At the r2SCAN+rVV10 level, the ligand transfer F* + Ga(CH3)3 → CH3* + GaF(CH3)2, which hands CH3 to a top Sc atom (originally bonded to 5 F) on ScF3(100) at its fivefold site (1.62 nm² cell) shows a q_TS(Sc) of the reacting atom (Bader) of 2.21 e, a q_TS(F) of the reacting atom (Bader) of -0.77 e, a q_TS(Ga) of the reacting atom (Bader) of 1.57 e and a q_TS(C) of the reacting atom (Bader) of -0.56 e.